[RPBE//r2SCAN+rVV10] amorphous SiO2 with a surface F coverage of 4.1 nm⁻², etch step (*O)3SiF + ClF3(g) → (*O)2SiF2 + *OClF2 (ClF3 breaking the Si-O back bond), Si center, neighbors before reaction F (1.56 Å), O (1.61 Å), O (1.62 Å) and O (1.64 Å), scission of the 1.64 Å bond, 1.45 nm² cell (remark: r2SCAN+rVV10 missed its lab check on barriers; a lower path may exist; one patch of a glass that a learned potential made; one site of one small amorphous model; the surface is metastable, as it has a lower form): energy barrier from the adsorbed reactants to the transition state = 0.86 eV, transition-state energy relative to the separated reactants = 1.30 eV, Ea,rev = 1.96 eV, overall barrier height (largest energy of any state relative to any preceding state) = 1.30 eV